When Cd on Ga's site at the As core of the 30° Shockley partial in GaAs [F-43m] (Burgers vector 1/6⟨112⟩, line along ⟨110⟩, glide plane (111), core structure: glide set, with its core atoms paired along the line, one defect per 16.0 Å of line) is calculated with DFT-r2SCAN, the distance between Cd and its closest neighboring atom at the core, charge -1 is 2.60 angstrom, the Löwdin atomic charge of Cd at the dislocation core (defect charge state -1) is 1.27 e, the lowest-energy site to core center distance (q = -1) is 2.3 angstrom and the excess Voronoi volume of its most stable site in the clean dislocation core, for charge state -1 is 8.0 %.
We ran DFT-r2SCAN on Cd replacing Ga at an edge-type threading dislocation with an a-type Burgers vector in hexagonal GaN [P6_3mc] (Burgers vector 1/3⟨11-20⟩, line along [0001], glide plane (1-100), core structure: 8 ring, one defect per 10.4 Å of line) and found that its distance between Cd and its closest neighboring atom at the core, charge -1 is 2.27 angstrom, its Löwdin atomic charge of Cd at the dislocation core (defect charge state -1) is 1.49 e, its lowest-energy site to core center distance (q = -1) is 2.3 angstrom and its excess Voronoi volume of its most stable site in the clean dislocation core, for charge state -1 is 15.6 %.